Simulation summary

zincblende boron nitride, antisite B on the N sublattice, charge 0, spin 1, about Cs symmetry, nucleus: N with 4 B at 1.55 to 1.58 Å, 2.6 Å from the atom with the most spin, mean of 2 alike by HSE06 (remark: the ground state is unsure) -> ¹⁴N Fermi contact hyperfine constant 3.99 MHz, axial part b of the ¹⁴N hyperfine interaction (A∥ = a_iso + 2b) 1.49 MHz, quadrupolar coupling constant CQ for nitrogen-14 -0.25 MHz, quadrupolar asymmetry parameter ηQ 0.54, net unpaired spin inside the atomic Voronoi polyhedron 0.046 electrons, PAW-sphere s spin population of the atom 0.003 electrons
aluminum nitride, S–Be complex (S_N–Be_Al), charge +1, spin 1/2, about Cs symmetry, nucleus: N with 4 Al at 1.89 Å, 2.89 Å from the atom with the most spin by r2SCAN on HSE06 geometries (remark: in a test radical the isotropic part was over 25% off the all-electron value) -> ¹⁴N Fermi contact hyperfine constant 3.54 MHz, axial part b of the ¹⁴N hyperfine interaction (A∥ = a_iso + 2b) 2.52 MHz
gallium nitride, Zn–F complex (Zn_Ga–F_N), charge 0, spin 1/2, about C1 symmetry, nucleus: N with 4 Ga at 1.93 to 1.95 Å, 1.95 Å from the atom with the most spin by DD-PBE0 on HSE06 geometries (remark: this charge is never the stable one) -> ¹⁴N Fermi contact hyperfine constant 35.1 MHz, axial part b of the ¹⁴N hyperfine interaction (A∥ = a_iso + 2b) 3.33 MHz, quadrupolar coupling constant CQ for nitrogen-14 0.11 MHz, net unpaired spin inside the atomic Voronoi polyhedron 0.076 electrons